{"formula": "first transition state in the aqueous oxidation of the Si-Si bond of Si(SiH3)F2-SiH3 (a cluster model of silicon) by H2O2", "case": "3 further explicit waters, etchant at 1 mol/L, multistep oxidation; at this point: Si-O forms and H transfer", "xc": "B3LYP-D4/C-PCM", "Si–Si(leaving group) distance [angstrom]": 2.362, "abs(ν_imag) [1/cm]": 347, "internuclear distance of the nascent Si–O bond [angstrom]": 1.916, "angle between the forming bond and the leaving-group bond [deg]": 87}
{"formula": "H interstitial near Si3N4 on both polar faces of Al0.25Ga0.75N", "case": "3.6 Å into the Al0.25Ga0.75N from interface 1, the metal face, (0001), of Al0.25Ga0.75N against Si3N4, bonded to 1 N at charge +1, bonded to 1 Al + 2 Ga at charge -1", "xc": "hybrid DFT (HSE06)", "remark": "one site in one model; its depth differs with its charge; this method missed its lab check; includes rebonding", "mass-weighted displacement ΔQ between charge states +1 and -1 [amu^½ Å]": 6.8}
{"formula": "gas-phase dissociation Hf(NMe2)3(OH) → Hf(NMe2)3 + OH", "xc": "PBE0-D3(BJ)//ωB97X-D3(BJ)", "remark": "not checked against measurements", "bond dissociation energy D_0 [eV]": 5.60}
{"formula": "aqueous [ReO2(O2)(OH)(H2O)]", "case": "roughly octahedral, singlet, ligand bound by 2 O; ligand, in any protonation state: peroxide", "xc": "ωB97M-V/SMD//B3LYP-D4 with no outer waters", "lowest Wiberg bond order from Re to the ligand's O": 0.56, "highest Wiberg bond order from Re to the ligand's O": 0.76, "Wiberg bond order, Re–oxo (minimum)": 1.57, "maximum Re–O(oxo) Wiberg bond index (WBI)": 1.69, "Wiberg bond index (WBI) between Re and the hydroxo ligand": 0.81, "Wiberg bond index for Re–O(aqua)": 0.16}
{"formula": "organosilicate glass (SiCOH) with one methyl group to three Si (modelled as Si30C10O55H30)", "case": "reaction Si-O + HF → Si-F + H-O of one molecule with one Si-O bond, at one 1.63 Å bond picked for a low product, with the attacked Si bonded to 3 O and 1 C, and the leaving O to 2 Si at an angle of 151° to the bond, with the molecule beside it, before it reacts", "xc": "r2SCAN+rVV10", "remark": "the glass is a bond-switching model", "net atomic charge on the attacked Si (Bader) [e]": 3.15, "net Bader charge on the departing O [e]": -1.65, "net Bader charge on the reacting molecule's F [e]": -0.80, "QTAIM charge of the transferred H atom [e]": 0.75}
{"formula": "single Mo adatom at an Ta-substituted close-packed step of Mo(110), with every second edge atom replaced by Ta", "xc": "RPBE", "remark": "the same calculation in r2SCAN+rVV10 missed its lab check on metal adatoms; the added element's arrangement is assumed", "adatom binding energy at the foot of the step, relative to the free atom (negative if bound) [eV]": -5.273}
{"formula": "α-cristobalite SiO2(101) slab terminated by single silanols at a coverage of 4.9 nm⁻²", "case": "reaction O-H* + HfCl4 → O-HfCl3* + HCl, 1.63 nm² supercell, gas pressure 10 Pa", "xc": "transition-state theory on HSE06-D3(BJ)//r2SCAN+rVV10", "remark": "r2SCAN+rVV10 missed its lab check on sticking probabilities; a higher saddle may lie on the way", "log10 of the site-normalized net reaction rate in s⁻¹ at 150 °C, with competing channels neglected": 4.2, "log10 of the site-normalized net reaction rate in s⁻¹ at 250 °C, with competing channels neglected": 4.1, "log10 of the site-normalized net reaction rate in s⁻¹ at 350 °C, with competing channels neglected": 4.1, "log10 of the site-normalized net reaction rate in s⁻¹ at 450 °C, with competing channels neglected": 4.0}
{"formula": "otherwise clean silicon(111)-2×2 with adatoms", "case": "reaction H* + H* → H2(g) (recombinative desorption) at an adatom and the nearest rest atom (Si-H and Si-H), in-plane supercell area 1.54 nm²", "xc": "HSE06-D3(BJ)//r2SCAN+rVV10", "remark": "not checked against measurements", "E_rxn to fully separated products [eV]": 1.81, "energy change of reaction up to the adsorbed products [eV]": 1.74, "desorption energy of the gaseous product [eV]": 0.06}
{"formula": "amorphous AlOF model", "case": "reaction AlCl2* + F* + HCl(g) → AlCl3* + HF(g) at a top Al atom (originally bonded to 4 F and 2 O), with surface reconstruction, 1.39 nm² surface cell", "xc": "HSE06-D3(BJ)//r2SCAN+rVV10", "remark": "not checked against measurements; a state may be metastable; one site of one small amorphous model", "ΔE of ligand uptake [eV]": 0.62}
{"formula": "substitutional Ge on the Ta site in amorphous Ta4N5", "case": "mean of the per-site values", "xc": "RPBE on r2SCAN geometries", "remark": "not checked against measurements; a learned potential made the glass", "E_f of the substitutional defect relative to bulk Ge and bulk Ta [eV]": 2.53}
{"formula": "a-InGaZnO (In:Ga:Zn = 4:2:3)", "case": "In atom (bonded to 5 O; to 6 O without the defect; 2.04 Å from the defect) at an O vacancy (charge +2; the missing O was bonded to 2 In, 1 Ga and 1 Zn; nearest metals In at 2.0 Å, Zn at 2.3 Å, Ga at 2.3 Å, In at 2.7 Å and In at 3.4 Å)", "xc": "HSE06 on r2SCAN geometries", "remark": "such values missed their lab check, which had only other elements; a learned potential made the glass; the structure isn't a minimum in HSE06", "¹¹⁵In nuclear quadrupole coupling constant (C_Q) [MHz]": 293}
{"formula": "a-InGaZnO (In:Ga:Zn = 2:3:1)", "case": "Zn atom (bonded to 4 O at 1.90 to 2.09 Å), defect-free, melt-quenched sample 1", "xc": "HSE06 on r2SCAN geometries", "remark": "such values missed their lab check; a learned potential made the glass", "⁶⁷Zn C_Q [MHz]": 26.1}
{"formula": "reduced-density amorphous InGaZnO4 (ρ = 4.75 g cm⁻³)", "case": "O atom (bonded to 2 In and 1 Ga at 1.86 to 2.13 Å), defect-free, melt-quenched sample 8", "xc": "HSE06 on r2SCAN geometries", "remark": "such values missed their lab check; a learned potential made the glass", "nuclear quadrupole coupling constant C_Q of ¹⁷O [MHz]": 5.12}
{"formula": "Nb–Os pair (neutral atoms, isolated)", "case": "head-on impact, CM-frame energies, lowest electronic state obtained", "xc": "scalar-relativistic Hartree-Fock", "remark": "not checked against measurements; lacks spin-orbit coupling, which matters here", "apsis of the collision at 3 eV [angstrom]": 1.843, "apsis of the collision at 10 eV [angstrom]": 1.606, "apsis of the collision at 30 eV [angstrom]": 1.397, "apsis of the collision at 100 eV [angstrom]": 1.163}
{"formula": "dissociation of adsorbed AlBrI3 into AlI3* and Br* on Al-terminated Al3Ti(110)", "xc": "harmonic transition-state theory on optB88-vdW//rev-vdW-DF2", "remark": "the same calculation in rev-vdW-DF2 missed its lab check on barriers", "log10 k_fwd (s⁻¹) at 200 °C": 3.0, "log10 k_fwd (s⁻¹) at 300 °C": 4.7, "log10 k_fwd (s⁻¹) at 400 °C": 5.9, "log10 of the reverse rate coefficient in s⁻¹ per surface site at 300 °C, for unit coverages of the reacting species": -2.5}
{"formula": "Al substituting for Si at the coincidence interface of tetragonal WSi2(110) with Ti-terminated TiN(111)", "case": "one solute atom per 0.71 nm², matched at 4:9 surface cells, rotated by 0.2°, TiN strained by 1.2% and 0.4%", "xc": "DFT (r2SCAN)", "remark": "not checked against measurements; an idealized interface, with no sites tried inside the TiN; the conductor would break within itself first", "free-surface segregation energy from a substitutional site in bulk WSi2 (negative if bound), solute on the WSi2 fracture surface [eV]": -0.17}
{"formula": "SrTiO3/SrZrO3 superlattice (perovskite structure, (111) orientation)", "case": "2 and 2 cation planes in turn, stress-free, space group Pc, pseudocubic axes a ≤ b ≤ c", "xc": "r2SCAN+rVV10", "remark": "this method missed its lab check; omits the quantum motion that keeps real SrTiO3 non-polar", "a-axis soft-mode frequency [1/cm]": 96, "soft-mode frequency along the b axis [1/cm]": 80, "c-axis soft-mode frequency [1/cm]": 80, "fractional soft-mode contribution to ε_ion along a": 0.31, "soft-mode fraction of the ionic dielectric constant along b": 0.12, "relative contribution of the soft mode to the lattice dielectric constant along c": 0.12}
{"formula": "a shorted capacitor of polar (Pca21) Hf0.5Zr0.5O2 (001) between VN(110) electrodes", "case": "8 cation planes thick, ordered alloy, rock-salt VN strained to fit the film, single domain, polarization counted from cubic fluorite, at the interface that the polarization points toward", "xc": "r2SCAN+rVV10", "remark": "not checked against measurements; the electrode is strained by up to 6.4%; an electrode reconstructed; an interface reacted; the film reconstructed here", "2D density of Hf(film)···V(electrode) close contacts [per nm²]": 16.4, "minimum Hf(film)–V(electrode) interatomic distance d_min [angstrom]": 2.86, "⟨d⟩ of Hf(film)–V(electrode) contacts [angstrom]": 3.38}
{"formula": "gas-phase dissociative ionization e⁻ + WO2Et2 → W(O)Et2⁺ (rearranged) + O + 2 e⁻", "xc": "r2SCAN-D4//ωB97X-D3(BJ)", "remark": "not checked against measurements", "reaction threshold energy from thermochemistry at 0 K [eV]": 14.16}
{"formula": "Cr–Tc pair (neutral atoms, isolated)", "case": "lowest electronic state found, unrestricted calculation", "xc": "scalar-relativistic r2SCAN", "difference between the numbers of majority- and minority-spin electrons at 0.25 Å": 1, "difference between the numbers of majority- and minority-spin electrons at 0.3 Å": 1, "difference between the numbers of majority- and minority-spin electrons at 0.35 Å": 1, "difference between the numbers of majority- and minority-spin electrons at 0.4 Å": 1, "difference between the numbers of majority- and minority-spin electrons at 0.45 Å": 1, "difference between the numbers of majority- and minority-spin electrons at 0.5 Å": 3}
{"formula": "alpha-alumina", "sg": "R-3c, No. 167", "case": "N_O–H_i complex, charge -1, spin 1/2, about C1 symmetry, nucleus: H with 2 Al at 1.93 to 1.96 Å and 6 O at 2.02 to 2.04 Å, part of the defect and with the most spin", "xc": "PBEsol on HSE06 geometries", "remark": "this charge is never the stable one", "isotropic component of the ¹H hyperfine tensor [MHz]": 1276, "¹H anisotropic hyperfine constant b (A∥ = a + 2b) [MHz]": 8.11, "N↑ − N↓ in the atom's Voronoi cell [electrons]": 0.613}
{"formula": "Zr2Si", "sg": "I4/mcm", "case": "0.2 at.% excess Zr", "xc": "r2SCAN + dilute-defect thermodynamics", "remark": "this method missed its lab check on diffusion in compounds", "Q_eff(V_Zr, ⟂ c, 300 °C) = E_f + E_m [eV]": 6.67}
{"formula": "single Al-for-Si substitution in the terminating Si plane of CoSi2(111)", "xc": "r2SCAN+rVV10 on rescaled rev-vdW-DF2 geometries", "remark": "the same calculation in rev-vdW-DF2 missed its lab check on pure metals; the thin clean slab is slightly more stable with its upper planes slid", "reaction energy ΔE for host + Al(s) → Al-substituted host + Si(s) [eV]": 0.35, "impurity segregation energy, E(this site) − E(same site type 6.1 Å deep) [eV]": 0.10}
{"formula": "an isolated pair of neutral Ne and Hf atoms", "case": "lowest electronic state found, relative to the separate atoms", "xc": "scalar-relativistic r2SCAN", "remark": "not checked against measurements; lacks spin-orbit coupling, which matters here", "interaction energy ΔE_int at 1.4 Å [eV]": 13.02, "interaction energy ΔE_int at 1.5 Å [eV]": 8.424, "interaction energy ΔE_int at 1.6 Å [eV]": 5.544, "interaction energy ΔE_int at 1.8 Å [eV]": 2.426, "interaction energy ΔE_int at 2 Å [eV]": 1.145, "interaction energy ΔE_int at 2.2 Å [eV]": 0.628}
{"formula": "dissociation of adsorbed CH3O into HCHO* and H* on Al-terminated RuAl(100)", "xc": "harmonic transition-state theory on optB88-vdW//rev-vdW-DF2", "remark": "the same calculation in rev-vdW-DF2 missed its lab check on barriers; a structure isn't fully relaxed", "log10 k_fwd (s⁻¹) at 200 °C": -0.4, "log10 k_fwd (s⁻¹) at 300 °C": 1.9, "log10 k_fwd (s⁻¹) at 400 °C": 3.6, "log10 of the reverse rate coefficient in s⁻¹ per surface site at 300 °C, for unit coverages of the reacting species": 5.2}
{"formula": "antipolar orthorhombic (Pbca) ZrO2 with Ca on 3.12% of the cation sites and Ta on 6.25% of the cation sites", "case": "stress-free, one quasi-random Zr29Ta2CaO64 cell", "xc": "r2SCAN+rVV10", "ECN of Ta": 6.7, "average bond distance of Ta to its bonded neighbors [angstrom]": 2.050, "ECN of Zr": 6.8, "average bond distance of Zr to its bonded neighbors [angstrom]": 2.148, "ECN of Ca": 6.9, "average bond distance of Ca to its bonded neighbors [angstrom]": 2.305}
{"formula": "clean (110) facet of W", "case": "reaction [C5H4N]* + HfI4 → I* + [C5H4N]HfI3* at a full inhibitor layer of pyridine (bound by pyridine → C5H4N* + ½ H2; 4.7 per nm²), 1.48 nm² supercell, gas pressure 10 Pa", "xc": "transition-state theory on optB88-vdW//r2SCAN+rVV10", "remark": "not checked against measurements; from a constrained structure, not a true saddle; with estimated vibrations", "log10[k(250 °C)/s⁻¹] for the adsorbed precursor state reacting": -4.9}
{"formula": "4H-silicon carbide", "sg": "P63mc, No. 186", "case": "V_Si–H_i complex, 4H polytype, charge -1, spin 1, on the hexagonal site of Si, about C3v symmetry, nucleus: C with 1 H at 1.10 Å and 3 Si at 1.86 Å, 3.31 Å from the atom with the most spin", "xc": "DD-PBE0 on HSE06 geometries", "¹³C isotropic hyperfine parameter a_iso [MHz]": -4.96, "b(¹³C) (where A∥ = a + 2b) [MHz]": -0.09, "N↑ − N↓ in the atom's Voronoi cell [electrons]": 0.007}
{"formula": "Ni in hcp Ru at the symmetric tilt grain boundary with boundary plane (11-22) and rotation axis [1-100]", "case": "replacing Ru at the most compressed boundary site, coverage of one solute atom per 0.95 nm²", "xc": "DFT (r2SCAN)", "remark": "this method missed its lab check", "dopant or impurity segregation energy, bulk Ru substitutional site as zero (negative if trapped) [eV]": -0.13}
{"formula": "reaction of NH2OH with SiF(OH)2(OSiH3) in water to give SiF(OH)2(ONH2) and SiH3(OH)", "case": "purely implicit solvation in pure water, undissociated molecules at 1 M", "xc": "PBE0-D3(BJ)/SMD//B3LYP-D4", "remark": "checked against only a few measurements", "reaction free energy at 25 °C [kJ/mol]": 20.8}
{"formula": "gaseous TiCp(NH2)", "case": "name: amido(cyclopentadienyl)titanium", "xc": "ωB97M-V//ωB97X-D3(BJ)", "remark": "not checked against measurements", "vertical ionization potential [eV]": 6.09, "IP_ad [eV]": 6.00}
{"formula": "CH2(ads) → CH(ads) + H(ads) on Ir(111) with a preadsorbed CH density of 7.8 nm⁻²", "case": "slab cell with a surface area of 1.03 nm²", "xc": "rev-vdW-DF2", "d(C–H) at the transition state for the bond being cleaved [angstrom]": 1.41, "magnitude of the TS imaginary frequency with the slab atoms held fixed [1/cm]": 542, "Bader charge on the adsorbate in the transition state (net) [e]": -0.27, "E_ZPE(TS) − E_ZPE(IS) [eV]": -0.13}